reaction Hdmap* → dmap* + H* on Al-terminated NiAl(100), Hdmap: 1-dimethylamino-2-propanol, dmap: 1-dimethylamino-2-propoxide / optB88-vdW//rev-vdW-DF2 (remark: not checked against measurements) / ΔE of reaction with adsorbates at infinite separation -1.72 eV
PF_ads → F_ads + P_ads on Mo<sub>5</sub>Si<sub>3</sub>(110), Si-terminated / harmonic transition-state theory on optB88-vdW//rev-vdW-DF2 (remark: the same calculation in rev-vdW-DF2 missed its lab check on barriers) / log10(k<sub>f</sub>/s⁻¹) at 200 °C 10.4 / log10(k<sub>f</sub>/s⁻¹) at 300 °C 10.8 / log10(k<sub>f</sub>/s⁻¹) at 400 °C 11.0 / log10 of the reverse rate coefficient in s⁻¹ per surface site at 300 °C, for unit coverages of the reacting species 1.7